Computed values

We ran r2SCAN meta-GGA on VOF2 (P4mm) (bands: r2scan) and found that its frontier d bandwidth W_d is 5.75 eV, its dominant hopping parameter t for the frontier d bands is 0.599 eV, its effective lattice dimensionality set by the strong intersite hopping amplitudes is 3 and its on-site energy spread within the frontier d manifold is 3.21 eV.
When CuF4K2 (Cmce) (bands: r2scan) is calculated with r2SCAN meta-GGA, the frontier d bandwidth W_d is 0.45 eV, the dominant hopping parameter t for the frontier d bands is 0.065 eV, the effective lattice dimensionality set by the strong intersite hopping amplitudes is 1 and the on-site energy spread within the frontier d manifold is 0.00 eV.
When KVOF3 (Cmc21) is calculated with DFT (PBEsol), the frontier d bandwidth W_d is 1.35 eV, the dominant hopping parameter t for the frontier d bands is 0.168 eV, the effective lattice dimensionality set by the strong intersite hopping amplitudes is 2 and the on-site energy spread within the frontier d manifold is 0.00 eV.
When V2O4·H2O (Fmm2) (bands: r2scan) is calculated with r2SCAN meta-GGA, the frontier d bandwidth W_d is 1.60 eV, the dominant hopping parameter t for the frontier d bands is 0.164 eV, the effective lattice dimensionality set by the strong intersite hopping amplitudes is 2 and the on-site energy spread within the frontier d manifold is 0.00 eV.
We ran DFT (PBEsol) on CuF4Li2 (Cmce) and found that its frontier d bandwidth W_d is 1.79 eV, its dominant hopping parameter t for the frontier d bands is 0.266 eV, its effective lattice dimensionality set by the strong intersite hopping amplitudes is 2 and its on-site energy spread within the frontier d manifold is 0.34 eV.
We ran DFT (PBEsol) on CuF4Hg (I4/mcm) and found that its frontier d bandwidth W_d is 0.45 eV, its dominant hopping parameter t for the frontier d bands is 0.039 eV, its effective lattice dimensionality set by the strong intersite hopping amplitudes is 2 and its on-site energy spread within the frontier d manifold is 0.00 eV.
When F4KTi (P4/mmm) (bands: r2scan) is calculated with r2SCAN meta-GGA, the frontier d bandwidth W_d is 1.50 eV, the dominant hopping parameter t for the frontier d bands is 0.186 eV, the effective lattice dimensionality set by the strong intersite hopping amplitudes is 2 and the on-site energy spread within the frontier d manifold is 0.22 eV.
When Ag2Li2O3 (I-4m2) (bands: r2scan) is calculated with r2SCAN meta-GGA, the frontier d bandwidth W_d is 1.54 eV, the dominant hopping parameter t for the frontier d bands is 0.165 eV, the effective lattice dimensionality set by the strong intersite hopping amplitudes is 2 and the on-site energy spread within the frontier d manifold is 0.00 eV.
When beta-AgF4K2 is calculated with DFT (PBEsol), the frontier d bandwidth W_d is 0.55 eV, the dominant hopping parameter t for the frontier d bands is 0.088 eV, the effective lattice dimensionality set by the strong intersite hopping amplitudes is 1 and the on-site energy spread within the frontier d manifold is 0.00 eV.
We ran DFT (PBEsol) on CuFHO (P21/c) and found that its frontier d bandwidth W_d is 0.97 eV, its dominant hopping parameter t for the frontier d bands is 0.134 eV, its effective lattice dimensionality set by the strong intersite hopping amplitudes is 2 and its on-site energy spread within the frontier d manifold is 0.00 eV.
We ran DFT (PBEsol) on MoO5V (P4/n) and found that its frontier d bandwidth W_d is 1.27 eV, its dominant hopping parameter t for the frontier d bands is 0.147 eV, its effective lattice dimensionality set by the strong intersite hopping amplitudes is 2 and its on-site energy spread within the frontier d manifold is 0.00 eV.
We ran DFT (PBEsol) on Cu3Mg(OH)6Cl2 (R-3m) and found that its frontier d bandwidth W_d is 1.18 eV, its dominant hopping parameter t for the frontier d bands is 0.159 eV, its effective lattice dimensionality set by the strong intersite hopping amplitudes is 2 and its on-site energy spread within the frontier d manifold is 0.00 eV.
When F5KMgNbO (P4mm) is calculated with DFT (PBEsol), the frontier d bandwidth W_d is 2.03 eV, the dominant hopping parameter t for the frontier d bands is 0.251 eV, the effective lattice dimensionality set by the strong intersite hopping amplitudes is 2 and the on-site energy spread within the frontier d manifold is 0.00 eV.
We ran DFT (PBEsol) on CuLi2O2 (C2/m) and found that its frontier d bandwidth W_d is 1.13 eV, its dominant hopping parameter t for the frontier d bands is 0.118 eV, its effective lattice dimensionality set by the strong intersite hopping amplitudes is 1 and its on-site energy spread within the frontier d manifold is 0.00 eV.
We ran DFT (PBEsol) on orthorhombic CuGeO3 (Pmma) and found that its frontier d bandwidth W_d is 1.15 eV, its dominant hopping parameter t for the frontier d bands is 0.189 eV, its effective lattice dimensionality set by the strong intersite hopping amplitudes is 1 and its on-site energy spread within the frontier d manifold is 0.00 eV.